Computed values

Q: What does DFT (r2SCAN) give for the Sc-Au-Zn compound ScAu2Zn3 (P6/mmm)?
A: The bulk resistivity times mean free path along the axis where the product is largest is 30.8 ×10⁻¹⁶ Ω m².

Q: What does DFT (r2SCAN) give for La2Mg4NiCu (Amm2)?
A: The DOS at the Fermi level is 0.46 per eV per atom.